Calculations on B substituting for Si (site 1 of 4) in Ge2Si2C (space group Imm2) (1 in 20) with r²SCAN yield a substitutional energy of -0.48 eV.
Calculations on Hf_Ca (site 1 of 3) in rhombohedral Ca5Y3S8 (calcium yttrium sulfide) (space group R-3m, no. 166) (1/10 substitution) with HSE06 (remark: doubtful) yield a substitutional energy of 2.66 eV.
With PBEsol, we obtain for Sb substituting for P in CaFeIrP2 (space group I-4m2) (1 in 10) (remark: doubtful: it relaxed to a cell whose proportions differ from the given one's by over 8%) a substitutional energy of 2.00 eV.
With LDA, we obtain for Pb_Sb in tetragonal Rh4Zn3Sb (rhodium zinc antimonide) (space group I4/mmm, no. 139) (1/4 substitution) (remark: doubtful: it includes the strain energy of another functional's geometry) a substitutional energy of 1.08 eV.